Computed values

formula; symmetry; system; functional; remark; result
(11-20)-oriented ordered In0.2Ga0.8As0.4Sb0.6 surface; R3m, no. 160; slab thickness = 8.5 Å; r2SCAN+SOC; doubtful: it includes the strain energy of another functional's geometry; surface energy σ 0.5 J/m²
(001)-oriented IrN2 surface; P21/c, no. 14; slab thickness = 6.9 Å; LDA; doubtful: it includes the strain energy of another functional's geometry; surface energy σ 1.4 J/m²
Li4CuNBr2; Immm, no. 71; sulfur-for-bromine substitution, substitution level 1/10; PBEsol; -; "total magnetization of the cell 1 μ_B; maximum local spin moment 0.113 μ_B"
(110)-oriented Y3Ru2Zn surface; P4/mmm, no. 123; slab thickness = 7.2 Å; r2SCAN+SOC; -; electronic density of states near the Fermi level (within about 0.2 eV) 0.930 states/eV per atom
ordered InAl2.5Ga0.5BP5; Cm, no. 8; -; r2SCAN; doubtful: it includes the strain energy of another functional's geometry; formation energy from the elements -0.4 eV atom⁻¹
ordered Ta0.125Nb0.875P; Cmm2, no. 35; oxygen-for-phosphorus substitution (site 3 of 5), 12.5% O doping; r2SCAN; -; electronic density of states near the Fermi level (within about 0.4 eV) 0.327 states/eV per atom
Ba2Cd2Sb3; C2/m, no. 12; neutral cadmium monovacancy (site 2 of 2), 28-atom supercell, referenced to the pure elements; PET-OMat-S (machine-learned potential); -; E_f 1.3 eV
ordered Mg0.2Cd0.6Zn0.2Te; R3m, no. 160; -; PET-OMat-S+D3(BJ) (machine-learned potential); -; lowest optical-branch frequency at the BZ center (negative for an imaginary mode) 18.26 cm-1
ordered TiMn4Al0.25Ga0.75; P-43m, no. 215; -; r2SCAN; doubtful; "spin polarisation near the Fermi level 32.27 %; maximum local spin moment 1.257 μ_B"
ordered Ba0.25Ca0.75Al2; Cm, no. 8; -; PBEsol; -; electronic density of states near the Fermi level (within about 0.4 eV) 0.514 states/eV per atom
Zr6NbMoC8; C2/m; S substituting for C (site 2 of 4), 1 in 24; r2SCAN; doubtful: the cell's symmetry or starting geometry may have kept it from a lower structure; substitution energy E_sub -1.0 eV
Au8AgZn5; I-4, no. 82; indium-for-zinc substitution (site 1 of 2), substitution level 1/10; r2SCAN; -; "unit-cell edge length a 7.848 Å; c 7.973 Å; average distance from the impurity site to the 8 nearest atoms 2.793 Å; change in average atomic volume 2.152 %"
(100)-oriented YNiCuSi2 surface; I-4m2, no. 119; slab thickness = 7.9 Å; r2SCAN+rVV10; -; workfunction 4.3 eV
CsRhSe2; P-3m1, no. 164; -; SevenNet-0 (machine-learned potential); -; volume per atom 27 A^3/atom
Ti8Al; I4/mmm, no. 139; -; EAM (force field); without LO-TO splitting; highest phonon wavenumber at q = 0 (without LO–TO splitting) 336 cm-1
WCr2; -; (10-10)-oriented film, thickness t ≈ 8 Å; PBEsol; -; workfunction 4.6 eV
Al2TeSSe; Cc; -; r2SCAN; -; volume per atom 29 A^3/atom
YbRu2P2; I4/mmm; -; optB88-vdW; -; electronic density of states near the Fermi level (within about 0.4 eV) 0.327 states/eV per atom
Ca3MgO4; P4/mmm, no. 123; neutral oxygen monovacancy (next to 2 Ca and 4 Mg), 32-atom supercell, referenced to the pure elements; LDA; doubtful: it includes the strain energy of another functional's geometry; E_f 6.7 eV
AuCuSeS3; P21/m, no. 11; -; PET-MAD-S 1.6 (machine-learned potential); -; "polycrystalline shear modulus in the Voigt-Reuss-Hill approximation 22.72 GPa; polycrystalline Young's modulus (Hill) 57.20 GPa; Poisson's ratio (Hill) 0.259; polycrystalline longitudinal sound velocity 3.480 km/s; transverse elastic wave velocity in the polycrystal 1.985 km/s; elastic-constant Debye temperature TD 238.4 K"
Ta2CrS6; C2/m, no. 12; neutral tantalum monovacancy, 36 atoms per supercell; PBEsol; -; "total magnetization of the cell 10.76 μ_B; maximum local spin moment 3.021 μ_B"
(11-20)-oriented Ti2NbMoC4 surface; R-3m, no. 166; slab thickness = 6.1 Å; LDA; -; electronic density of states near the Fermi level (within about 0.2 eV) 0.543 states/eV per atom
RhPt3; R-3m; (11-20) surface, 5.5 Å film; vdW-DF-cx; doubtful: it includes the strain energy of another functional's geometry; surface energy σ 2.8 J/m²
CaTiO3; R-3, no. 148; neutral oxygen self-interstitial, 40 atoms per supercell; HSE06; -; largest displacement magnitude among host-lattice atoms 0.866 Å
NiAl5; -; (110) film, about 8 Å thick, with Co for the outermost Al; PBEsol; -; "electronic density of states near the Fermi level (within about 0.2 eV) 1.069 states/eV per atom; spin polarisation near the Fermi level -39.39 %; maximum local spin moment 1.478 μ_B"
CsRbCa2H6; Fm-3m; -; r2SCAN; -; volume per atom 19 A^3/atom
La2IrSn8; Cmmm, no. 65; -; r2SCAN; -; "unit-cell edge length a 6.743 Å; unit-cell parameter b 6.744 Å; c 12.48 Å"
SrCaInN; Cmcm, no. 63; -; HSE06; -; electronic density of states near the Fermi level (within about 0.4 eV) 0.221 states/eV per atom
Mg2OS; I-42d; -; MACE-MPA-0+D3(BJ) (machine-learned potential); -; volume per atom 16 A^3/atom
Sc3AsS2; P-3m1, no. 164; silicon-for-arsenic substitution, substitution level 1/4; PBEsol+SOC; -; electronic density of states near the Fermi level (within about 0.4 eV) 0.397 states/eV per atom
(010)-oriented InBiS2 surface; C2/m, no. 12; slab thickness = 3.7 Å; r2SCAN+SOC; doubtful: it includes the strain energy of another functional's geometry; surface energy σ 0.2 J/m²
(100)-oriented perovskite SrIrO3 surface; -; slab thickness = 11.2 Å; MS-B86bl; doubtful: the cells may differ in a second way, such as a distortion that only some of them made, so their differences needn't come from the stated change; electronic density of states near the Fermi level (within about 0.2 eV) 0.712 states/eV per atom